Simulation summary

| compound | symmetry | theory | E_form [eV/atom] |
|---|---|---|---|
| PtCu2Bi | F-43m | DFT (PBEsol) | 0.12 |
| Ti6CoPb2 | P-62m | r2SCAN meta-GGA | -0.17 |
| Cs4MgC16 | P-3m1 | r2SCAN meta-GGA | -0.03 |
| InGeSbO6 | P312 | HSE06 hybrid DFT | -1.58 |